Calculated properties

Calculations on a (110) slab of CaZnP (C2/m) (film 7.4 angstroms in thickness) with BEEF-vdW (remark: doubtful: the gap is so narrow that the bands may be crossed or inverted) yield a calculated electronic band gap of 0.14 eV.
With SCAN+rVV10, we obtain for a (110) slab of LiAlO₂ (I4₁/amd) (film 9.6 angstroms in thickness) a calculated electronic band gap of 4.27 eV.
Calculations on IrPdCo2Si2 (P4mm) with HSE06 yield a calculated electronic band gap of 0.00 eV.
Calculations on a (010) slab of MoNiB₂ (P2₁/m) (film 12.1 angstroms in thickness) with HSE06 yield a calculated electronic band gap of 0.00 eV.
With r²SCAN+D4, we obtain for a (112̄0) slab of CdAlSbSe (R3m) (film 6.5 angstroms in thickness) a calculated electronic band gap of 1.28 eV.
With HSE06, we obtain for a (001) slab of CuSbS₂ (C2/c) (film 5.3 angstroms in thickness) (remark: doubtful) a calculated electronic band gap of 0.85 eV. In experiments on bulk CuSbS2 (phase not stated), the band gap is 1.55 eV (300 K, indirect, optical absorption).
Calculations on a (100) slab of CaScTaIr₂ (I4̄m2) (film 6.5 angstroms in thickness) with r²SCAN+rVV10 yield a calculated electronic band gap of 0.00 eV.
Calculations on the (110) surface of Fe3RhCo2 (P4/mmm) (6.0 Å film) with PBEsol yield a calculated electronic band gap of 0.00 eV.
Calculations on TaWO₄ (Cm) with HSE06+D3(BJ) yield a calculated electronic band gap of 0.00 eV.
Calculations on a (100) slab of MgCdSSe (Pmn2₁) (film 10.4 angstroms in thickness) with HSE06 yield a calculated electronic band gap of 3.08 eV.
With HSE06+D3(BJ), we obtain for Na₂PtI₆ (R3̄) a calculated electronic band gap of 1.62 eV.
Calculations on Nb2CoSi2 (C2/m) with HSE06 yield a calculated electronic band gap of 0.00 eV.
Calculations on a (101̄1) slab of PtAg₂ (P3̄m1) (film 11.4 angstroms in thickness) with HISS yield a calculated electronic band gap of 0.00 eV.
With optB88-vdW, we obtain for CrRu₅ (P1) a calculated electronic band gap of 0.00 eV.
With HSE06, we obtain for LaScNiS₃ (P2₁/m) a calculated electronic band gap of 0.00 eV.
Calculations on Ag8SbAsP (C2) with HSEsol+SOC yield a calculated electronic band gap of 0.00 eV.